Simulation summary

DFT (r2SCAN) predicts that CaFe2O4-type MgAl$_2$O$_4$ has a density of 3.95 g/cm^3, a formation energy with respect to competing phases of 90 meV atom⁻¹ and a cohesive energy (E$_{coh}$) of 6.06 eV/atom. When MgAl2O4 (Fd-3m) is measured, the cohesive energy is 6.101 eV per atom. When MgAl2O4 (spinel, Fd-3m) is measured, the density is 3.578 g/cm³ (298 K).
r2SCAN+rVV10 predicts that IrTeF$_7$ (space group P2$_1$/m, No. 11) has a density of 5.21 g/cm^3, a formation energy with respect to competing phases of 82 meV atom⁻¹ and a cohesive energy (E$_{coh}$) of 3.69 eV/atom.